[r²SCAN] interstitially incorporated Mo in amorphous Si2N2O, in the +1 charge state, mean over the most stable site of each cell (remark: this method missed its lab check; a learned potential made the glass; the guest binds to a flaw of the glass in some cells): nearest-neighbour distance from Mo = 1.92 angstrom
[r2SCAN+rVV10] hydroxylated m-HfO2(-111) with terminal and bridging OH coverages of 2.3 and 2.3 nm⁻², surface Hf atom (bonded to 6 O, and to N of the adsorbate; 1.8 Å below the adsorbate-free surface's top heavy atom; one of 2 alike) beside the adsorbed product of the step O-H* + Hf(NEtMe)4 → O-Hf(NEtMe)3* + HNEtMe, 0.76 nm⁻² coverage (remark: the product may have lower forms): shortest Hf–O bond length = 2.08 angstrom, largest bond length d(Hf–O) = 2.27 angstrom, Hf(surface)-N(adsorbate) bond distance = 2.38 angstrom
[r2SCAN+rVV10] rutile TiO2 with 1 Ge for Ti in 8 formula units, (101) film clamped to the lattice of MoO2, space group P1 (remark: not checked against measurements): ECoN(Ge) = 5.5, max. Ge displacement from ideal site = 0.11 angstrom, max. O displacement from ideal site = 0.13 angstrom
[scalar-relativistic PBE0] an isolated pair of neutral He and Bi atoms, lowest electronic state found, head-on collision, by centre-of-mass energy (remark: not checked against measurements): apsis of the collision at 300 eV = 0.4999 angstrom, apsis of the collision at 1000 eV = 0.3156 angstrom, apsis of the collision at 3000 eV = 0.1904 angstrom
[RPBE] Mn diffusion along the coincidence interface of Cu(111) with Si-terminated 3C-SiC(111), 13:9 heterointerface supercell, azimuthal angle 13.9°, misfit strain of -1.4% and -1.4% accommodated in SiC (remark: the same calculation in r2SCAN missed its lab check; an idealized interface): Em of the substitutional Mn–Cu vacancy pair along [-101] = 0.78 eV, Em of the substitutional Mn–Cu vacancy pair along [1-21] = 0.78 eV
[r²SCAN] hydrogen at the Σ5 (310)[001] symmetric tilt grain boundary in fcc rhodium, on a Rh site at a distance of 1.3 Å from the grain boundary plane, 1 solute atom per 0.91 nm² of boundary (remark: this method missed its lab check; the solute relaxes over 1 Å off that site): segregation energy with respect to the interstitial solute in bulk Rh (negative if bound) = 0.79 eV
[rev-vdW-DF2] SiH3 adsorbed on Ru(0001), surface cell area 1.02 nm² (remark: at best metastable in rev-vdW-DF2): electron work function at a surface coverage of 4.9 nm⁻² = 4.30 eV, mean atoms-in-molecules (Bader) net charge per adsorbate at 4.9 per square nanometre = 0.19 e
[ωB97M-V without VV10//ωB97X-D3(BJ)] gaseous Si2HCl5, name: pentachlorodisilane: permanent dipole moment = 0.84 D, static electronic polarizability (αxx + αyy + αzz)/3 = 17.7 Å3
[LAK on r2SCAN geometries] amorphous mixed oxide of indium, gallium and zinc in the atomic proportions 1:1:4, O atom (bonded to 2 In and 2 Zn; 3.09 Å from the defect) at an O vacancy (charge +2; the missing O was bonded to 1 In and 3 Zn; nearest metals In at 2.0 Å, Zn at 2.4 Å, Zn at 2.4 Å, Zn at 2.5 Å and Zn at 3.1 Å) (remark: such values missed their lab check; a learned potential made the glass): C_Q(¹⁷O) = 2.10 MHz
[HSE06 on r2SCAN geometries] amorphous form of Ga2O3, O atom (neighbours Ga at 1.85 Å (which has 3 O), Ga at 1.89 Å (5 O), Ga at 1.99 Å (5 O); 5.03 Å from the defect) at an O vacancy holding two H (charge +1; as one H on metal and a hydroxyl; the missing O was bonded to 3 Ga; nearest metals Ga at 2.0 Å, Ga at 2.2 Å, Ga at 2.6 Å, Ga at 2.7 Å and Ga at 2.9 Å) (remark: a learned potential made the glass; this form is never the stable one in HSE06): s contribution to the local spin moment in the PAW sphere = 0.007 electrons, p-orbital spin population in the atom's PAW sphere = 0.045 electrons
[r²SCAN] 4H-SiC (#186), rhodium interstitial (Rh_i), global-minimum configuration found for each charge state (remark: not checked against measurements): trap level Et − Ev (0/-1) = 1.34 eV, pressure coefficient of the (0/-1) transition level relative to the valence band maximum = -7 meV/GPa, shift per unit pressure of the (0/-1) trap depth measured from the conduction band edge, EC − ET = 9 meV/GPa
[ωB97M-V//ωB97X-D3(BJ)] gas-phase dissociation TiCl3(StBu)⁺ → TiCl3⁺ + StBu (remark: not checked against measurements; the ion is at best metastable): dissociation energy at 0 K = 2.72 eV
[B3LYP-D4/C-PCM with 12 explicit outer waters] aqueous species Hg(NH3)6²⁺, octahedrally coordinated, singlet spin state: average Hg–N distance for coordinated ammonia = 2.472 angstrom, count of donated hydrogen bonds to outer-sphere water = 5, number of hydrogen bonds accepted from outer-sphere water molecules = 0.00
[HSE06 ΔSCF] amorphous HfO2 on an amorphous Al2O3 substrate, Hf atom (bonded to 6 O at 1.99 to 2.71 Å; 3.6 Å from the defect's centre; 0.7 Å into the amorphous HfO2 from the interface) at an O vacancy (charge +2; 4.1 Å into the amorphous HfO2 from the interface) in a stack (remark: atoms' shifts narrowly missed their lab check; one small model of the interface; the frozen core made Hf's shifts 21% too large in test molecules): XPS binding-energy shift of Hf 4f from the same atom's defect-free value = 0.81 eV
[r²SCAN] 0.781 at.% C-substituted Si (Fd-3m, impurity density 3.9×10²⁰ cm⁻³), neutral dopants arranged periodically, cell fixed to the undoped r2SCAN cell: mean linear strain ε_lin if the fixed-cell constraint were released = -0.311 %, (Δa/a)/N_dopant = -8.04 Å3
[PBE0-D3(BJ)//ωB97X-D3(BJ)] gaseous NiCp(allyl), name: (allyl)(cyclopentadienyl)nickel (remark: not checked against measurements): adiabatic ionization energy (rearranged cation) = 6.78 eV, adiabatic electron affinity (AEA) = 0.43 eV
[r2SCAN+rVV10] single Cr atom on freestanding monolayer 1H-WS2 with one W and three adjacent S atoms removed from the upper face, deposited from above, final relaxed position: q_Bader(Cr) = 0.96 e, Hirshfeld magnetic moment of Cr = 2.65 μB, spin moment of the whole cell (N↑ − N↓) = 2 μB, minimum Cr–S distance = 2.27 angstrom, minimum Cr–W distance = 2.86 angstrom
[DD-r2SCAN] monoclinic ZrO2 (#14), tellurium substituting for oxygen (TeO), O site type: 3 × Zr at mean 2.09 Å, spin polarization 1 μB at q = +3 and 0 μB at q = +2, metastable minimum used for q = +3 (remark: it has rearranged away from the named sites; one charge is never the lowest (negative U); the host also self-traps holes; such values missed their lab check): PL FWHM (0 K, hole capture, initial charge +2) = 0.49 eV
[DFT-LDA] w-GaN:In with In at 16.7% of cation sites, (0001) film, equibiaxial strain +2%, one SQS realization (Ga40In8N48), single polarization domain (remark: the same calculation in r2SCAN+rVV10 missed its lab check): clamped-film piezoelectric coefficient d33,f along the film normal = 3.51 pm/V
[ωB97X-D3(BJ)] gaseous Ni(CO)3(OH2), name: aquatricarbonylnickel: Hirshfeld atomic charge of Ni = -0.06 e, minimum Hirshfeld fragment charge of one carbonyl ligand = -0.05 e, max. signed Hirshfeld charge on one CO ligand = -0.03 e, Hirshfeld charge on the aqua ligand = 0.18 e
[a collision-limit estimate on ωB97M(2)//PBE0-D3(BJ)] the gas-phase reaction Hf(NMe2)3(OEt) → Hf(NMe2)2(OEt) + NMe2 (remark: not checked against measurements): log10 of the upper limit to the high-pressure-limit rate constant (s⁻¹) at 200 °C = -24.0, log10 of the upper limit to the high-pressure-limit rate constant (s⁻¹) at 300 °C = -16.5, log10 of the upper limit to the high-pressure-limit rate constant (s⁻¹) at 400 °C = -11.1
[r2SCAN on r2SCAN+rVV10 geometries] OSG network (SiCOH) of composition Si30C10O55H30 with a third as many CH3 groups as silicon atoms, reaction Si-CH3 + HF → Si-F + CH4 of one molecule with one Si-CH3 bond, representative scissile bond of 1.83 Å, attacked Si center bearing 3 O and 1 C, departing C bearing 3 H and 1 Si, angled 110°, 110° and 112° from that bond (remark: the same calculation in r2SCAN+rVV10 missed its lab check on reaction energies; the glass is a bond-switching model): net reaction energy (zero at infinitely separated molecule and glass, byproduct evolved as free gas, exothermic negative) = -1.62 eV
[optB88-vdW//rev-vdW-DF2] surface reaction AlH(CH3)2Cl* → AlH(CH3)2* + Cl* on the Al-terminated γ-TiAl(110) surface (remark: this method puts whole depositions too far uphill; a bond is so stretched that an adsorbate may be little more than its pieces): energy of reaction with all species adsorbed separately = 0.11 eV
[ωB97X-D3(BJ)] product complex of the gas-phase protolysis ScCp3 + HCl → ScCp2Cl + CpH, S = 0: distance between the H and C atoms that become bonded in the reaction = 1.10 angstrom, Mayer bond order for the hydrogen–carbon bond established in the course of the reaction = 0.90